CoSi [P213], randomly placed interstitial C atoms, 3.1 per 100 lattice sites; DFT-PBEsol (remark: the interstitials may not be on their most stable site); density of states at the Fermi level 0.28 states/(eV atom)
amorphous InGaZnO4 (6.9 OH/nm²), etch step *Ga + *OH + HF(g) + HF(g) → *Ga-F + HF(g) + H2O(g) (HF turning OH into H2O, with a second HF as the proton's relay, with its F going to Ga), 1.16 nm² surface cell; ωB97M-V//r²SCAN+rVV10 (remark: not checked against measurements; one patch of a glass that a learned potential made; the product is barely a minimum; the surface is metastable, as it has a lower form); reaction energy before product desorption, relative to the separated reactants -1.73 eV; ΔE_des for both gaseous products 1.40 eV
GeSi3 [P-4m2], Co on Ge's site, an ordered alloy; r²SCAN with HSE06 band edges (remark: this method missed its lab check on levels); zero-phonon line energy E_ZPL for capture of a hole by the defect with charge -1 0.66 eV; Franck-Condon shift d_FC for capture of a hole by a center of charge -1 0.13 eV; mean phonon energy of the q → q + 1 hole-capture transition with q = -1 30 meV; lower bound on the Huang–Rhys factor S for hole capture in charge state -1 4.4; classical barrier height E_b for nonradiative h⁺ capture at q = -1 0.55 eV; PL band width W(300 K) for hole capture by the -1 state 0.20 eV
Si(100)-(2×1), with one OH and one H on each dimer, and every OH on the same side of the row, reaction O-H* + GaMe3 → O-GaMe2* + CH4 (first ligand exchange), 1.18 nm² cell; HSE06-D3(BJ)//r²SCAN+rVV10 (remark: r2SCAN+rVV10 missed its lab check on barriers); activation barrier from the adsorbed state 0.90 eV; E_TS relative to separated reactants 0.00 eV; activation energy of the reverse reaction starting from the adsorbed products 1.54 eV
OH-terminated amorphous HfO2 (6.7 OH nm⁻²), reaction OH* + SiMe3(NHSiMe3) → hmds* + H2O (SiMe3(NHSiMe3) = hexamethyldisilazane), 1.19 nm² supercell; optB88-vdW//r²SCAN+rVV10 (remark: r2SCAN+rVV10 missed its lab check on barriers; one patch of a glass that a learned potential made); E_a from the adsorbed state 1.18 eV; E_TS relative to the separated reactants -0.03 eV
H-free a-SiO_xC_y with 9 at.% C (cell composition Si42C10O64), one HCl molecule; transition-state theory on PBE0-D3(BJ) on r²SCAN+rVV10 geometries (remark: not checked against measurements; the glass is a bond-switching model; may hold only below about 10^4 Pa; for the intact gas, which may also react with the glass; uncertain by an order of magnitude or more; a real film may be far more permeable; in some cells the top is approximate, as no saddle converged); lg P at 25 °C (permeability P in mol/(m·s·Pa), dilute permeant, median over 5 cells) -27.5
free-standing (001) slab of polar orthorhombic (Pca21) ZrO2 with 6 cation layers, polar axis along c, N substituted for O on the positive face and F for O on the negative face, 1 of each per 27 Å² cell; r²SCAN+rVV10 (remark: not checked against measurements); γ_surf (mean of both faces, relative to the crystal and free HF and NH3 and H2O at 0 K) 2.42 J m-2; energy relative to the bulk monoclinic (P21/c) phase and free HF and NH3 and H2O at 0 K 706.6 meV per cation; parent bulk phase energy with the monoclinic (P21/c) bulk set to zero 34.8 meV per cation; ΔE_vac (P+ surface minus P− surface) 0.48 eV
interstitial B at the (112)[1-10] symmetric tilt grain boundary in C11b MoSi2, with 1.22 solute atoms per square nanometre; DFT-r2SCAN; shortest B–Mo interatomic distance 2.17 Å; shortest B–Si interatomic distance 2.23 Å; normal expansion relative to the clean grain boundary 0.03 Å